Computed values

According to SevenNet-l3i5 (machine-learned potential), C2 Si1 Ti1 (11-20) (R3m, #160) (d_slab = 4.8 Å) has an E_surf of 1.81 J/m2.
According to DFT-LDA, rock-salt KCl (001) (d_slab = 15.6 Å) has an E_surf of 0.19 J/m2. As measured, it has a surface energy of 0.11 J/m² (single crystal, (001) face, 298 K, in air, cleavage).
At the DFT (PBEsol) level, Th2S3-type Ti2O3 (001) (d_slab = 12.3 Å) (remark: doubtful: it includes the strain energy of another functional's geometry) shows an E_surf of 2.01 J/m2.
According to SevenNet-l3i5 (machine-learned potential), B1 Co2 (101) (I4/mcm, #140) (d_slab = 6.4 Å) has an E_surf of 2.59 J/m2.
At the r2SCAN meta-GGA level, Cr1 Si1 (001) (P213, #198) (d_slab = 11.4 Å) (remark: doubtful: it includes the strain energy of another functional's geometry) shows an E_surf of 2.28 J/m2.
At the MACE-MPA-0 (machine-learned potential) level, t-HfO2 (100) (d_slab = 7.1 Å) shows an E_surf of 0.97 J/m2.
At the PET-OMat-S (machine-learned potential) level, Mo2 Si8 Ta1 W1 (010) (Cmm2, #35) (d_slab = 3.9 Å) shows an E_surf of 2.14 J/m2.
At the DFT (PBEsol) level, As2 Ga1 In2 Sb1 (010) (Imm2, #44) (d_slab = 12.9 Å) shows an E_surf of 0.56 J/m2.
According to MACE-MPA-0 (machine-learned potential), B1 Ga1 P2 (100) (P-4m2, #115) (d_slab = 12.3 Å) has an E_surf of 0.70 J/m2.
At the SCAN level, Bi1 Ga1 (001) (P4/nmm, #129) (d_slab = 9.4 Å) (remark: doubtful: it includes the strain energy of another functional's geometry) shows an E_surf of 0.18 J/m2.
According to DFT (PBE), Na2 Pt1 (10-10) (P63/mmc, #194) (d_slab = 4.2 Å) (remark: doubtful: it includes the strain energy of another functional's geometry) has an E_surf of 0.35 J/m2.
According to DFT (PBEsol), C3 Si1 (11-20) (R3m, #160) (d_slab = 8.5 Å) has an E_surf of 2.19 J/m2.
At the DFT (PBEsol) level, Ag3 Au1 (0001) (P63/mmc, #194) (d_slab = 4.7 Å) shows an E_surf of 0.96 J/m2.
According to r2SCAN meta-GGA, Nb1 O4 Ti1 (100) (Cmmm, #65) (d_slab = 13.2 Å) (remark: doubtful: it includes the strain energy of another functional's geometry) has an E_surf of 0.69 J/m2.
At the DFT (PBEsol) level, C40 NbSi2 (0001) (P6222, #180) (d_slab = 4.4 Å) shows an E_surf of 2.37 J/m2.
According to SevenNet-l3i5 (machine-learned potential), the (11-20) surface of FePd (R-3m) (5.3 Å film) has an E_surf of 1.59 J/m2.